Simulation summary

- a-InGaZnO<sub>4</sub> (low density, 5.24 g/cc), In atom (bonded to 6 O at 2.08 to 2.63 Å), defect-free, melt-quenched sample 1: r2SCAN with semicore states (remark: such values missed their lab check, which had only other elements; a learned potential made the glass; the sign means little, as η is near 1) quadrupole coupling C_Q of ¹¹⁵In 220 MHz